r2SCAN+SOC predicts that the neutral B interstitial in Ag₇Cu (space group P4/mmm, No. 123) (32 atoms per supercell) has a density of states within about 0.4 eV of the Fermi energy of 0.268 states/eV per atom.

MS-PBEl gives CrMo₂W (1 1 0) (space group P4/mmm, No. 123) (8.7 Å thick) a work function Φ of 4.59 eV.

HSE06 gives FSe₂SrY (1 0 0) (space group P4/nmm, No. 129) (8.1 Å thick) an E_surf of 0.61 J/m².

GGA-PBEsol predicts that Ge₃La₂O₂Sc₄ (1 0 1) (space group I4/mmm, No. 139) (12.6 Å thick) has a work function Φ of 2.65 eV.

HSE03 predicts that Cu₃Mg₂Pd₃ (space group Pmmm, No. 47) has a density of states within about 0.4 eV of the Fermi energy of 0.196 states/eV per atom.

GGA-PBEsol gives Ag₂In₃ (space group C2/m, No. 12) a minimum optical phonon frequency ω_min at the Γ point (imaginary modes negative) of 45.48 cm⁻¹.

r²SCAN gives As on the Si site (next to 3 Ge and 1 Si) in Ge₇Si₄Sn (space group Pm, No. 6) (doped with 25% arsenic) a lattice parameter a of 6.994 Å, a unit-cell parameter b of 4.077 Å, a lattice constant c of 9.774 Å, a mean distance between the dopant and its 4 nearest neighbours of 2.480 Å and a ΔV/V (per-atom volumes) of 2.337 %.

r2SCAN+SOC predicts that FeHfP (1 0 0) (space group Pnma, No. 62) (15.5 Å thick) has a work function Φ of 4.81 eV.

r²SCAN predicts that NbPtSi (0 1 0) (space group Pnma, No. 62) (5.7 Å thick) has a density of states within about 0.2 eV of the Fermi energy of 0.745 states/eV per atom.

GGA-PBEsol predicts that Si on the P site in As₄Ca₃P₂Sr₃ (space group P-62m, No. 189) (1/6 substitution) (remark: doubtful) has a total spin magnetic moment of the cell of 0.498 μB and a largest local spin magnetic moment μ_spin of 0.086 μB.

PBEsol+SOC predicts that Au₂InZn₂ (1 0 0) (space group P4/mbm, No. 127) (11.7 Å thick) has a work function Φ of 4.62 eV.

r²SCAN predicts that Ag3Al5 (space group P4mm) has a lattice parameter a of 2.863 Å and a lattice constant c of 15.91 Å.

r2SCAN+SOC gives C₄NbTa₂V (space group I-4m2, No. 119) a density of states within about 0.4 eV of the Fermi energy of 0.439 states/eV per atom.

AM05 predicts that a neutral Sn monovacancy in PdScSn (space group P-62c, No. 190) (36 atoms per supercell) has a density of states within about 0.4 eV of the Fermi energy of 0.511 states/eV per atom.

r²SCAN gives Cr₂MoN₄Nb (11-20) (space group P3m1, No. 156) (4.2 Å thick) a density of states within about 0.2 eV of the Fermi energy of 0.702 states/eV per atom.

TM gives a neutral C vacancy (next to 3 Ge and 1 Si) in GeSi7C2 (space group R3m) (30-atom cell, from the pure elements) (remark: doubtful: it includes the strain energy of another functional's geometry) a formation energy E_f of -0.26 eV.